Computed values

Ga substituting for Fe in a sheet of FeI2 (under +0.5% of biaxial strain in its plane, 8.33% Ga) was studied in PW91 (remark: not the ground state), where its density of states within about 0.4 eV of the Fermi energy equals 0.900 states/eV per atom, its spin polarization P close to the Fermi level equals -92.03 %, its net magnetic moment of the simulation cell (spin only) equals 43.1 Bohr magnetons and its max. atomic spin moment m_s equals 3.275 Bohr magnetons.
Within DFT-LDA, Ge at the Al position (Ge_Al) (site 6 of 6) in orthorhombic intermetallic TaNb2MoAl12 (space group Pmmm) (8.33% Ge doping) is found to have a density of states within about 0.4 eV of the Fermi energy of 0.409 states/eV per atom.
hexagonal rhenium boride Re7B3 (space group P63mc) was studied in DFT (PBEsol), where its density of states within about 0.4 eV of the Fermi energy equals 0.508 states/eV per atom.
Within DFT (PBEsol), cubic intermetallic CaLaCd2 (space group Fm-3m) is found to have a density of states within about 0.4 eV of the Fermi energy of 0.708 states/eV per atom.
Within DFT (PBE), Lu at the Sc position (Lu_Sc) in hexagonal intermetallic ScCd3 (space group P63/mmc) (substitution level 1/6) is found to have a density of states within about 0.4 eV of the Fermi energy of 0.595 states/eV per atom.
cubic palladium diselenide (space group Pa-3) was studied in vdW-DF2, where its density of states within about 0.4 eV of the Fermi energy equals 0.637 states/eV per atom.
Within DFT-LDA, ZrPt2Se6 (space group P-3m1) is found to have a density of states within about 0.4 eV of the Fermi energy of 0.179 states/eV per atom.
MnFe5 (space group P-3m1) was studied in AM05, where its density of states within about 0.4 eV of the Fermi energy equals 1.146 states/eV per atom, its spin polarization P close to the Fermi level equals 45.64 % and its max. atomic spin moment m_s equals 2.119 Bohr magnetons.